First-principles data

formula; symmetry; functional; mean atomic volume [Å³/atom]
PbCd4Te5; R3m; SevenNet-l3i5+D3(BJ) (machine-learned potential); 36.8
Rb2Pb2AsP; R3m; PBEsol; 33.6